Simulation summary

We ran rev-vdW-DF2 on the band of the wag of NH2 bonded to Si (the higher in wavenumber of 2 such; one mode per cell) at the reacting site after the step N-H* + SiMe3(NMe2) → N-SiMe3* + HNMe2 on a-Si3N4 with NH2 and NH surface densities of 4.3 and 4.3 nm⁻² (1.2 nm² supercell) (remark: not checked against measurements; one small patch, and a learned potential made the glass; the product may have lower forms) and found that its absolute IR intensity A per cell (E-field perpendicular to the surface) is 14 km/mol.
We ran rev-vdW-DF2 on the band of the O-H stretch of hydrogen-bonded OH bonded to two Hf (the lower in wavenumber of 2 such; one mode per cell) at the reacting site after the step O-H* + SiCl4 → O-SiCl3* + HCl on (-111) facet of monoclinic HfO2 hydroxylated to 2.3 terminal and 2.3 bridging OH sites per nm² (1.3 nm² supercell) (remark: not checked against measurements; the product may have lower forms) and found that its absolute IR intensity A per cell (E-field perpendicular to the surface) is 20 km/mol.